ScGaO3 (R32) (R32 order with 75% unlike pairs) was studied in GGA-PBE (remark: doubtful: it includes the strain energy of another functional's geometry), where its relative energy vs. R3c ordering equals 4.865 meV atom⁻¹.
Within revTPSS, the scandium aluminum oxide ScAlO3 (R3, #146) (R3 atomic arrangement with 71% mixed pairs) (remark: doubtful: it includes the strain energy of another functional's geometry) is found to have a relative energy vs. R3c ordering of 43.02 meV atom⁻¹.